oxygen diffusion step around site 1 (Si–O–Si = 117° and 130°) of amorphous SiO2 network model B at a strain of -2.1%, following NH–Ge–CH2 with NH and CH2 on O sites and Ge substituted for Si(IV) by PET-MAD (a learned potential) => energy change ΔE of the diffusion jump -1.51 eV, migration barrier Em 2.47 eV
H3Si–Cl bond activation via SiClBr insertion by MP2 (Psi4) => E_bind of the complex 17.67 kJ/mol, ΔE‡_ins 41.43 kJ/mol, reaction energy ΔE -153.09 kJ/mol
O hopping along O-Si⁴⁺-O at a Si(110)/SiO2 interface, model H (around 10: Si-O-Si 122° and 120°) by r2SCAN (CP2K, on a learned potential's structure) => energy change ΔE of the diffusion jump 0.395 eV, migration barrier Em 0.727 eV
B dopant occupying Si site 1 in layer 3 of an amorphous Ti0.50(Si,Ge)0.50 contact to Si0.5Ge0.5 (2 Ge and 2 Si nearest neighbors, sample 6) by HSE06 with spin–orbit coupling => bulk-to-site segregation energy -0.534 eV, electron injection barrier shift 0.416 eV
Cu Σ11(113) GB with C segregated to interstitial site 1 in a 3× supercell by r²SCAN => GB expansion eGB 0.234 Å, grain boundary specific resistivity 0.4452 fΩ m²
a Σ3(112) grain boundary in Cu with C in hole 1 and O in hole 2 by PET-MAD (a learned potential) => average segregation energy per defect -0.403 eV, specific grain-boundary energy -0.171 J/m2, GB expansion eGB 0.790 Å
a-Ti0.50Si0.50/Si contact sample #3 with Si-site Sn in the film (site #4, neighbors 7 × Ti, 3 × Si) by r2SCAN (our DFT code, unrelaxed) => bulk-to-site segregation energy 1.48 eV, electron injection barrier shift -0.00455 eV
O/Ag(111) by PET-MAD (a learned potential) => oxygen adsorption energy (θ = 1/4 ML) -1.44 eV, E_ads(O) from 1/4 to 1/2 ML -0.199 eV, O adsorption energy (θ = 1/2 → 1 ML) 1.11 eV, perpendicular O–substrate stretch at θ = 1/4 ML 371 1/cm
B(OCH3) + H3Si–SiH3 insertion reaction by HSE06 (PySCF) => ΔE‡_ins 51.72 kJ/mol, reaction energy ΔE -189.80 kJ/mol, singlet-triplet energy difference of the attacking reactant 256.24 kJ/mol
F jump via Si(0)-Si(3+)-O (thick Si(001)/SiO2 interface, model H, entry #22, r(Si-Si) = 2.42 Å, θ(Si-O-Si) = 142°) by PET-MAD (a learned potential) => energy change ΔE of the diffusion jump 0.482 eV, migration barrier Em 2.24 eV
a-Ti0.50Si0.50/Si contact sample #3 with Si-site Se in the film (site #4, neighbors 7 × Ti, 3 × Si) by PET-MAD (a learned potential, unrelaxed) => bulk-to-site segregation energy -0.569 eV
In_Si defect coordinated to 2 Ti and 3 Si at site 1 in plane 1 of Si/a-Ti0.50Si0.50 junction sample 15 by a tunnelling model on r2SCAN (VASP, relaxed, spin orbit: False) => log base 10 of the area-specific contact resistance in Ω cm² -8.88